An O atom (bonded to 2 In and 2 Zn at 1.99 to 2.16 Å) (the higher in coupling of 2 such) in amorphous In-Zn oxide (In:Zn = 1:2) (defect-free, quenched sample 3) was studied in r2SCAN with semicore states (remark: such values missed their lab check; a learned potential made the glass), where its ¹⁷O NMR quadrupolar coupling parameter C_Q equals 2.41 MHz.

Within r2SCAN with semicore states, an O atom (bonded to 3 Ga at 1.79 to 1.99 Å) in amorphous Ga-Zn oxide (Ga:Zn = 5:1) (defect-free, quenched sample 7) (remark: such values missed their lab check; a learned potential made the glass) is found to have a ¹⁷O NMR quadrupolar coupling parameter C_Q of 5.11 MHz.

Within HSE06 on r2SCAN geometries, an O atom (bonded to 1 Ga and 2 Zn; 3.10 Å from the defect) at interstitial H (charge -1; as H on metal; nearest metals Zn at 1.6 Å, Zn at 1.7 Å, Ga at 2.5 Å, Zn at 2.9 Å and Zn at 2.9 Å) in amorphous Ga-Zn oxide (Ga:Zn = 1:2) (remark: such values missed their lab check; a learned potential made the glass; usually not the lowest form at this charge; includes a lasting rearrangement of the glass) is found to have a ¹⁷O NMR quadrupolar coupling parameter C_Q of 5.49 MHz.

An O atom (bonded to 4 In; 3.13 Å from the defect) at an O vacancy holding two H (charge 0; as two H on metals; the missing O was bonded to 3 In and 1 Ga; nearest metals In at 2.1 Å, Ga at 2.2 Å, In at 2.3 Å, In at 2.4 Å and In at 3.3 Å) in amorphous InGaO_x (In/Ga = 3/1) was studied in DFT-r2SCAN (remark: such values missed their lab check; a learned potential made the glass), where its ¹⁷O NMR quadrupolar coupling parameter C_Q equals -1.82 MHz and its EFG asymmetry parameter η equals 0.50.

An O atom (bonded to 2 In and 2 Ga; 2.79 Å from the defect) at interstitial H (charge +1; as a hydroxyl; nearest metals Ga at 2.5 Å, Zn at 2.6 Å, Zn at 2.8 Å, In at 2.9 Å and In at 2.9 Å) in amorphous InGaZnO_x (In/Ga/Zn molar ratio 2/3/1) was studied in DFT-r2SCAN (remark: such values missed their lab check; a learned potential made the glass; the sign means little, as η is near 1), where its ¹⁷O NMR quadrupolar coupling parameter C_Q equals 2.78 MHz and its EFG asymmetry parameter η equals 0.98.

Within r2SCAN with semicore states, an O atom (bonded to 1 In and 3 Zn at 1.94 to 2.21 Å) in amorphous InGaZnO_x (In/Ga/Zn molar ratio 2/1/3) (defect-free, quenched sample 7) (remark: such values missed their lab check; a learned potential made the glass) is found to have a ¹⁷O NMR quadrupolar coupling parameter C_Q of -2.04 MHz.

An O atom (bonded to 1 In and 2 Ga at 1.83 to 2.25 Å) in amorphous InGaO_x (In/Ga = 1/2) (defect-free, quenched sample 4) was studied in r2SCAN with semicore states (remark: such values missed their lab check; a learned potential made the glass), where its ¹⁷O NMR quadrupolar coupling parameter C_Q equals 5.23 MHz.

Within HSE06 on r2SCAN geometries, an O atom (bonded to 1 In and 3 Zn; 3.24 Å from the defect) at an O vacancy with one H 3.4 Å away (charge -1; as H on metal; the missing O was bonded to 4 Zn; the metals nearest to the vacant site are In at 1.8 Å, Zn at 1.9 Å, Zn at 1.9 Å, Zn at 2.7 Å and Zn at 3.1 Å) in amorphous In-Zn oxide (In:Zn = 1:3) (remark: such values missed their lab check; a learned potential made the glass; it may ionize in a larger cell; metals trap two of the electrons, and in HSE06 such forms are almost never as stable as charge +1) is found to have a ¹⁷O NMR quadrupolar coupling parameter C_Q of 3.22 MHz.

Within r2SCAN with semicore states, an O atom (bonded to 3 In and 1 Ga at 1.92 to 2.36 Å) in amorphous InGaZnO_x (In/Ga/Zn molar ratio 2/1/1) (defect-free, quenched sample 8) (remark: such values missed their lab check; a learned potential made the glass; the sign means little, as η is near 1) is found to have a ¹⁷O NMR quadrupolar coupling parameter C_Q of 3.46 MHz.

An O atom (bonded to 1 In, 2 Ga and 1 Zn at 1.89 to 2.26 Å) in amorphous In-Ga-Zn oxide (In:Ga:Zn = 1:4:1) (defect-free, quenched sample 4) was studied in r2SCAN with semicore states (remark: such values missed their lab check; a learned potential made the glass), where its ¹⁷O NMR quadrupolar coupling parameter C_Q equals 2.70 MHz.

An O atom (bonded to 1 In, 1 Ga and 1 Zn; 3.14 Å from the defect) at an O vacancy holding one H (charge +1; as H on metal; the missing O was bonded to 2 In and 1 Ga; nearest metals Ga at 1.7 Å, In at 2.2 Å, In at 2.3 Å, Ga at 3.0 Å and Zn at 3.1 Å) in reduced-density amorphous InGaZnO$_4$ (ρ = 4.75 g cm⁻³) was studied in LAK on r2SCAN geometries (remark: such values missed their lab check; a learned potential made the glass), where its ¹⁷O NMR quadrupolar coupling parameter C_Q equals -3.51 MHz.

Within LAK on r2SCAN geometries, an O atom (bonded to 1 In and 3 Ga at 1.92 to 2.17 Å) in amorphous In-Ga oxide (In:Ga = 1:5) (defect-free, quenched sample 7) (remark: such values missed their lab check; a learned potential made the glass) is found to have a ¹⁷O NMR quadrupolar coupling parameter C_Q of 3.05 MHz.

An O atom (of a hydroxyl; neighbours Ga at 1.99 Å (which has 5 O), Ga at 2.01 Å (6 O), In at 2.31 Å (6 O); H at 1.022 Å; 1.02 Å from the defect) at interstitial H (charge +1; as a hydroxyl; nearest metals Ga at 2.4 Å, Ga at 2.4 Å, Ga at 2.4 Å, In at 2.8 Å and In at 2.9 Å) in amorphous In-Ga oxide (In:Ga = 2:1) was studied in LAK on r2SCAN geometries (remark: such values missed their lab check; a learned potential made the glass; the sign means little, as η is near 1), where its ¹⁷O NMR quadrupolar coupling parameter C_Q equals -3.25 MHz and its EFG asymmetry parameter η equals 0.89.

Within r2SCAN with semicore states, an O atom (bonded to 2 Ga and 2 Zn at 1.85 to 2.25 Å) in amorphous GaZnO_x (Ga/Zn = 1/1) (defect-free, quenched sample 4) (remark: such values missed their lab check; a learned potential made the glass) is found to have a ¹⁷O NMR quadrupolar coupling parameter C_Q of -3.49 MHz.

Within DFT-r2SCAN, an O atom (bonded to 1 In and 2 Ga; 2.31 Å from the defect) at an O vacancy holding one H (charge -1; as H on metal; the missing O was bonded to 1 In and 2 Ga; nearest metals Ga at 1.9 Å, In at 2.0 Å, Ga at 2.5 Å, Zn at 2.7 Å and In at 3.1 Å) in amorphous InGaZnO_x (In/Ga/Zn molar ratio 1/2/1) (remark: such values missed their lab check; a learned potential made the glass; metals trap two of the electrons, and in HSE06 such forms are almost never as stable as charge +1; includes a lasting rearrangement of the glass) is found to have a ¹⁷O NMR quadrupolar coupling parameter C_Q of 6.21 MHz and an EFG asymmetry parameter η of 0.28.

Within HSE06 on r2SCAN geometries, an O atom (bonded to 2 Ga and 1 Zn; 1.67 Å from the defect) at an O vacancy holding one H (charge -1; as H on metal; the missing O was bonded to 2 Ga and 1 Zn; nearest metals Ga at 1.7 Å, Zn at 1.9 Å, Ga at 2.5 Å, Zn at 3.2 Å and Ga at 3.3 Å) in amorphous InGaZnO_x (In/Ga/Zn molar ratio 1/3/6) (remark: such values missed their lab check; a learned potential made the glass; it may ionize in a larger cell; metals trap two of the electrons, and in HSE06 such forms are almost never as stable as charge +1) is found to have a ¹⁷O NMR quadrupolar coupling parameter C_Q of 3.44 MHz.